Simulation summary

Crystal	Space group	Functional	Sr RMS displacement per axis at 298 K [Å]	Ga RMS displacement per axis at 298 K [Å]	As RMS displacement per axis at 298 K [Å]	O RMS displacement per axis at 298 K [Å]
SrGaAsO	P6₃mc	r2SCAN	0.095	0.089	0.087	0.096